Computed values

LiZn, (111) surface slab, thickness ~14 Å, Cd replacing the outermost Zn atoms
functional: PBEsol
average nearest-neighbor distance: 2.606 Å
vertical distance between the top and bottom atoms: 13.43 Å
distance from a substituent to the closest unsubstituted atom of the slab: 2.688 Å